Calculated properties

[r2SCAN linear response] Mn3B4 (Immm, no. 71), transition: Curie: mean-field Curie temperature by linear response = 1263 K, Curie-Weiss temperature by linear response = 1253 K, magnon bandwidth by linear response = 542 meV, spin-wave stiffness by linear response = 248 meV Å²; vs lab value: Curie-Weiss temperature -543 K (orthorhombic)